1. monoclinic Sc6SiTe5 [C2/m, no. 12]: DFT-PBEsol (remark: without LO-TO splitting) highest zone-center phonon 369 cm-1